First-principles data

Q: What does PET-OMat-S (machine-learned potential) give for hexagonal ordered Hf₀.₇₅Zr₀.₂₅ (P6̄m2, No. 187)?
A: The mean atomic volume is 22.6 Å³/atom.